MgCd2S3 [Cmc21] | DFT-HSE06 | calculated VBM–CBM gap: 3.0 eV
Rb2S2 [P-62m] | DFT-HSE06 | calculated VBM–CBM gap: 2.6 eV
huntite (C4CaMg3O12) | DFT-HSE06 | calculated VBM–CBM gap: 7.1 eV
BaUSi2O8 [Cmcm] | DFT-HSE06 | calculated VBM–CBM gap: 4.6 eV
BaTiN2 [P4/nmm] | DFT-HSE06 | calculated VBM–CBM gap: 1.7 eV
tetragonal LiScSn [P4/nmm] | DFT-r2SCAN | calculated VBM–CBM gap: 0.0 eV
tetragonal ordered Fe3Ge0.5Si0.5 [P4/mmm] | OFR2 | calculated VBM–CBM gap: 0.0 eV
BaI2 [Fm-3m] | DFT-r2SCAN | calculated VBM–CBM gap: 4.0 eV
NiGeO2 [P21] | r2SCAN+U | calculated VBM–CBM gap: 2.2 eV
tetragonal Ag4F5Na [I4/m] | an optimally tuned hybrid with spin-orbit coupling | calculated VBM–CBM gap: 3.1 eV
Sr2CuTeO6 [I4/m] | r2SCAN+U+rVV10 | calculated VBM–CBM gap: 2.1 eV
orthorhombic SbScTe3 [Pnma] | DFT-HSE06 | calculated VBM–CBM gap: 1.2 eV